First-principles data

| crystal | space group | system | functional | P-wave modulus M as provided to AMSET [GPa] |
|---|---|---|---|---|
| monoclinic CsGaP2 | #4 | temperature: 900, carriers: holes, doping: 19 | DFT-r2SCAN | 63 |